{"formula": "HNEtMe adsorbed on amorphous HfO2 with 6.7 OH per nm²", "case": "coverage 0.84 per nm², intact", "xc": "rev-vdW-DF2//r²SCAN+rVV10", "remark": "not checked against measurements; one small patch, and a learned potential made the glass", "E_ad (negative values indicate attraction to the surface) [eV]": -1.19}
{"formula": "Mo((CH3)3CN)2(N(CH3)2)2 adsorbed on Mo(110) precovered with 4.6 H per nm²", "case": "1.75 nm² cell", "xc": "r²SCAN+rVV10//rev-vdW-DF2", "remark": "the same calculation in rev-vdW-DF2 missed its lab check on clean surfaces", "adsorption energy, with more negative values meaning stronger binding [eV]": -5.23, "change in adsorbate binding energy from the clean surface (positive = weakened, negative = strengthened) [eV]": 0.04}
{"formula": "HCl adsorbed on freestanding monolayer h-BN", "case": "molecularly adsorbed at 0.74 per nm²", "xc": "CCSD(T)-corrected RPA+rSE//r²SCAN+rVV10", "remark": "not checked against measurements", "E_ad (negative values indicate attraction to the surface) [eV]": -0.15}
{"formula": "atomic Cl adsorbed on β-Si3N4(0001) with 6.0 F and 6.0 NH per nm²", "case": "θ = 0.67 nm⁻²", "xc": "RPBE-D3//r²SCAN+rVV10", "remark": "not checked against measurements; the gap nearly closes, so it's sensitive to the cell and method", "E_ad (negative values indicate attraction to the surface) [eV]": -0.52, "adsorption energy relative to ½ Cl₂ [eV]": 0.77}
{"formula": "freestanding MoS₂ monolayer with adsorbed CO₂", "case": "molecularly adsorbed at 0.72 per nm²", "xc": "rev-vdW-DF2//r²SCAN+rVV10", "remark": "not checked against measurements", "E_ad (negative values indicate attraction to the surface) [eV]": -0.15}
{"formula": "AlMe2Cl adsorbed on hydroxylated rutile SnO2(110), with 4.7 terminal OH and 4.7 bridging OH per nm²", "case": "coverage 0.78 per nm², intact", "xc": "r²SCAN+rVV10", "remark": "not checked against measurements; depends on the slab's thickness; counts from the monomer, though the vapour can be largely dimers; at best metastable, as a reacted form is lower in r2SCAN+rVV10; a bond of the surface opens", "E_ad (negative values indicate attraction to the surface) [eV]": -1.87}
{"formula": "Ta(NMe2)5 adsorbed on Ir(111), with a quarter layer of O in fcc hollows (2×2)", "case": "molecularly adsorbed at 0.98 per nm²", "xc": "rev-vdW-DF2", "remark": "not checked against measurements; at best metastable, as a reacted form is lower in r2SCAN+rVV10", "E_ad (negative values indicate attraction to the surface) [eV]": -1.77}
{"formula": "1,2,4-triazole adsorbed on hydroxylated monoclinic ZrO2(-111), with 4.5 bridging OH per nm²", "case": "molecularly adsorbed at 0.75 per nm²", "xc": "rev-vdW-DF2//r²SCAN+rVV10", "remark": "not checked against measurements", "E_ad (negative values indicate attraction to the surface) [eV]": -1.31}